| Formula | Space group | Case | Theory | Remark | Calculated band-gap energy [eV] | experiment |
|---|---|---|---|---|---|---|
| Hf3TiO8 | P-4m2 | - | r²SCAN+SOC | - | 2.72 | - |
| Mo$_3$NbTe$_8$ | P$\bar{6}$m2, hexagonal | - | PBE+SOC | - | 0.00 | - |
| HfPt$_3$Se$_8$ | - | 2D sheet | optB86b-vdW | - | 0.64 | - |
| LiPSe$_2$ | Cc, monoclinic | +0.8% biaxial strain in the (100) plane | SCAN | - | 1.14 | - |
| B$_5$GaN$_6$ | P$\bar{6}$2m, hexagonal | -2.4% biaxial strain in the (11-20) plane, other dimensions held | r²SCAN+D3(BJ) | - | 4.44 | - |
| Al$_3$InN$_4$ | P3m1, trigonal | -3.6% uniaxial strain along [0001], other dimensions held | HSE06@PBE | - | 2.90 | - |
| C$_5$NbTa$_2$W$_2$ | R$\bar{3}$m, rhombohedral | -3% biaxial strain in the (0001) plane | DFT (PBEsol) | - | 0.00 | - |
| wurtzite GeSi | - | +2% uniaxial strain along [1-100] | GFN1-xTB (tight binding) | - | 0.29 | Si0.5Ge0.5 (alloy, amorphous): optical gap = 1.45 eV (film, hydrogenated a-Si,Ge:H, about 50 at.% Ge, glow discharge, Tauc plot) |
| In4AlAs5 | Cm | +3% uniaxial strain along [010] | vdW-DF-cx | doubtful: the gap is so narrow that the bands may be crossed or inverted | 0.08 | - |
| α-quartz O$_2$Si | P3$_2$21, trigonal | +2.4% biaxial strain in the (0001) plane, other dimensions held | DFT (r2SCAN) | - | 6.42 | unstrained O2Si (quartz, P3121): band gap = 9.0 eV (approximate) |
| In$_4$O$_4$SSe | Pmmm, orthorhombic | +2% biaxial strain in the (001) plane, other dimensions held | DFT (PBEsol) | - | 0.00 | - |
| CdHg$_2$Te$_3$ | C2, monoclinic | - | SCAN | - | 0.48 | - |
| γ-CuTi | - | +1% biaxial strain in the (100) plane, other dimensions held | DFT (PBE) | - | 0.00 | - |
| Hg5S2Se2Te | Imm2 | - | DFT (LDA) | - | 0.00 | - |
| stannite-type Cu$_2$GeTe$_4$Zn | - | - | LAK | doubtful: so small a gap may close between the k-points | 0.02 | - |
| Cs$_2$Pt$_3$S$_2$Se$_2$ | Fmm2, orthorhombic | +2% biaxial strain in the (001) plane, other dimensions held | DFT (PBE) | - | 1.42 | - |